Calculated properties

At the SevenNet-l3i5 (machine-learned potential) level, Mn2SiGe (P21) (remark: without LO-TO splitting) shows a highest-frequency Γ mode without LO–TO splitting of 397 cm^-1.
According to DFT (PBE), Al2NP (P3m1) (remark: without LO-TO splitting) has a highest-frequency Γ mode without LO–TO splitting of 628 cm^-1.
At the DFT (PBEsol) level, MoO4Si (Cmmm) (remark: without LO-TO splitting) shows a highest-frequency Γ mode without LO–TO splitting of 878 cm^-1.
At the MACE-MPA-0 (machine-learned potential) level, Al2NiPt (P21) (remark: without LO-TO splitting) shows a highest-frequency Γ mode without LO–TO splitting of 350 cm^-1.
According to DFT (PBEsol), AuCuSn2 (P-3m1) (remark: without LO-TO splitting) has a highest-frequency Γ mode without LO–TO splitting of 211 cm^-1.
At the MACE-MPA-0 (machine-learned potential) level, EuGaAl2As (P3m1) (remark: without LO-TO splitting) shows a highest-frequency Γ mode without LO–TO splitting of 270 cm^-1.
At the MACE-MPA-0+D3(BJ) (machine-learned potential) level, I6PbSn (R3) (remark: without LO-TO splitting) shows a highest-frequency Γ mode without LO–TO splitting of 150 cm^-1.
At the DFT (PBE) level, TiCrC2 (R-3m) (remark: doubtful; without LO-TO splitting) shows a highest-frequency Γ mode without LO–TO splitting of 716 cm^-1.
At the DFT (PBE) level, AgAlCu (I4mm) (remark: without LO-TO splitting) shows a highest-frequency Γ mode without LO–TO splitting of 242 cm^-1.
According to DFT (PBE), As2Ga5P3 (R3m) (remark: without LO-TO splitting) has a highest-frequency Γ mode without LO–TO splitting of 362 cm^-1.
At the PET-OMat-S (machine-learned potential) level, Al2AuCoIn2 (R-3m) (remark: without LO-TO splitting) shows a highest-frequency Γ mode without LO–TO splitting of 335 cm^-1.
According to DFT (PBEsol), CHfSiTi (Pmn21) (remark: without LO-TO splitting) has a highest-frequency Γ mode without LO–TO splitting of 582 cm^-1.